First-principles data

ZnO:La (P63mc, [La] = 1.2×10²¹ cm⁻³, 2.78% of Zn sites) (neutral dopants in a periodic supercell, undoped r2SCAN lattice parameters, without SOC) was studied in TASK on r2SCAN geometries (remark: the same calculation in HSE06 missed its lab check), where its conductivity effective mass along c (pristine host, rigid-band model, same electron density) equals 0.447 m0 and its optical mass tensor component normal to c for undoped host bands rigidly filled to the same electron density equals 0.467 m0.
Within r2SCAN+rVV10, the band of the C-Si stretch of SiH3 bonded to C (mixed with the motion of the slab's own bonds; one mode per cell) at the reacting site after the step SiH4(g) → SiH3* + H* (at two bonded surface atoms (bare Si and bare C)) on otherwise H-covered 4H-SiC(11-20) (1.1 nm² cell) (remark: the product may have lower forms) is found to have a d_avg of the bonds involved in the stretching mode of 1.907 angstrom, a Cartesian interatomic force constant along the bond of 10.1 eV/Å² and a band composition (share of the assigned motion) of 34 %.
an isolated neutral Cr–Au atom pair (energy: CM frame, scattering: classical, potential: repulsive part, state: lowest found) was studied in scalar-relativistic PBE0 (remark: not checked against measurements), where its momentum-transfer cross section at 100 eV equals 4.39 Å², its momentum-transfer cross section at 300 eV equals 2.78 Å², its momentum-transfer cross section at 1000 eV equals 1.58 Å² and its momentum-transfer cross section at 3000 eV equals 0.869 Å².
the reaction CH3N(C)CH2CCH2* + O* → CH3N(C)CH2CCH* + OH* on Ni(111) was studied in r2SCAN+rVV10//rev-vdW-DF2 (remark: not checked against measurements), where its reaction energy with each species adsorbed separately equals -0.72 eV.
The O vacancy in corundum (alumina) (with 1 × 10²⁰ cm⁻³ of charge-neutral defects) was studied in HSE06 (partly with r2SCAN force constants) + T-matrix and Boltzmann transport (remark: the same calculation in r2SCAN missed its lab check; a lower structure may have been missed; this charge state may not be the stable one), where its average rate of phonon scattering by defects at 2 THz equals 0.26 ns⁻¹, its average rate of phonon scattering by defects at 3 THz equals 1.3 ns⁻¹, its average rate of phonon scattering by defects at 4 THz equals 5.0 ns⁻¹, its average rate of phonon scattering by defects at 6 THz equals 85 ns⁻¹, its average rate of phonon scattering by defects at 8 THz equals 78 ns⁻¹ and its average rate of phonon scattering by defects at 12 THz equals 70 ns⁻¹.
Within DLPNO-CCSD(T)/CBS//B3LYP-D4 plus ωB97M-V/SMD solvation, aqueous-phase Si–H bond breaking induced by F⁻ in the Si(SiH3)(OH)2–H cluster representing Si (3 extra explicit H2O, [etchant] = 1 M, associative pathway) (remark: this method missed its lab check) is found to have a ΔG(separated reactants → reactant complex) at 25 °C of 19.3 kJ mol⁻¹, a free energy of the Si–F bond-forming transition state TS1 relative to the isolated reactants at 25 °C of 38.4 kJ mol⁻¹, a ΔG for forming the first intermediate, an adduct, from the separate reactants at 25 °C of 29.6 kJ mol⁻¹, a free energy of the second transition state (Si–H bond breaking) relative to the isolated reactants at 25 °C of 73.9 kJ mol⁻¹, a relative free energy of the bond-cleaved second intermediate bearing a new group on its center (25 °C, sum of isolated reactants set to zero) of 69.9 kJ mol⁻¹ and a TS3 free energy referenced to the free reactants (H transfer, 25 °C) of 79.0 kJ mol⁻¹.
Nb-doped monoclinic ZrO2 (P21/c) with 12.5% of cation sites doped and charge-compensating cation vacancies on 3.12% of cation sites (stress-free, Zr27Nb4O64 SQS supercell, one configuration) was studied in HSE06 on r2SCAN+rVV10 geometries (remark: not checked against measurements), where its E − E_Pca2_1 equals -69.4 meV per formula unit.
a parallel-plate capacitor of wurtzite-type AlN(0001) with both Cu(001) plates grounded (idealized single-domain stack with sharp interfaces, film of 8 cation planes, its in-plane lattice imposed on cubic close-packed Cu) was studied in LDA on r2SCAN+rVV10 geometries (remark: the same calculation in HSE06 missed its lab check; the electrode is strained by up to 6.4%), where its electron Schottky barrier height with polarization pointing away from the interface equals 3.09 eV, its electron injection barrier at the electrode to which the polarization points equals 2.25 eV, its p-type Schottky barrier with polarisation pointing away from the interface equals 1.20 eV and its p-type Schottky barrier with polarisation pointing towards the interface equals 2.05 eV.
Within ωB97M(2)//PBE0-D3(BJ), the gas-phase reaction ZnCl(NHEt) → ZnCl(NH2) + C2H4 (remark: not checked against measurements) is found to have an enthalpy of activation, ΔH‡, at T = 298 K for one step of 275.8 kJ mol⁻¹.
Within HSE06 on r2SCAN geometries, an O atom (bonded to 1 In, 1 Ga and 1 Zn; 3.54 Å from the defect) at interstitial H (charge -1; as a hydroxyl; nearest metals Zn at 2.6 Å, In at 2.7 Å, In at 2.7 Å, Zn at 2.9 Å and In at 2.9 Å) in amorphous phase of In-Ga-Zn-O with 2:1:2 cation stoichiometry (remark: such values missed their lab check; a learned potential made the glass; it may ionize in a larger cell; metals trap two of the electrons, and in HSE06 such forms are almost never as stable as charge +1) is found to have a ¹⁷O C_Q of 4.26 MHz.
wurtzite AlN with Zn on 16.7% of the cation sites and Zr on 16.7% of the cation sites (stress-free, one quasi-random Al32Zn8Zr8N48 cell) was studied in r2SCAN (remark: not checked against measurements), where its lattice constant a equals 3.225 angstrom and its unit-cell dimension along the c axis equals 5.072 angstrom.
The gold interstitial (Au_{i}) in hexagonal lanthanum oxide (best-case growth conditions for incorporation, μ_Au = 0 eV with the elemental standard state as zero) was studied in r2SCAN with HSE06 band edges (remark: a lower state may be missing; not checked against measurements), where its formation energy (charge +3, Fermi level at VBM) equals -1.29 eV, its formation energy (charge +2, Fermi level at VBM) equals 0.37 eV, its formation energy (charge +1, Fermi level at VBM) equals 1.69 eV, its formation energy (charge 0, Fermi level at VBM) equals 5.08 eV, its formation energy (charge -1, Fermi level at VBM) equals 7.44 eV and its defect formation energy with E_F halfway between the VBM and CBM equals 4.33 eV.